DFT-PBEsol predicts that interstitial B at the Σ3 (111)[1-10] symmetric tilt grain boundary in fluorite NiSi2 (one solute per 0.88 nm² of boundary area) (remark: not checked against measurements; on the faces it's nearly two separate defects) has a Rice-Wang strengthening energy per solute atom (positive = strengthening, negative = embrittling), solute left at its as-cleaved site of 1.41 eV. HSE06 on r²SCAN geometries gives an In atom (neighbours O at 2.09, 2.12, 2.14 and 2.21 Å; H at 1.75 Å; nearest metal Ga at 3.11 Å; 1.75 Å from the defect) at an O vacancy with one H 2.2 Å away (charge -1; as H on metal; the missing O was bonded to 4 In; the metals nearest to the vacant site are In at 1.8 Å, In at 2.0 Å, In at 2.4 Å, In at 2.6 Å and In at 3.7 Å) in amorphous In-Ga-Zn-O (In:Ga:Zn = 3:1:1) (remark: such values missed their lab check, which had only other elements; a learned potential made the glass; it may ionize in a larger cell; metals trap two of the electrons, and in HSE06 such forms are almost never as stable as charge +1) a C_Q(¹¹⁵In) of 293 MHz and a quadrupolar asymmetry of 0.81.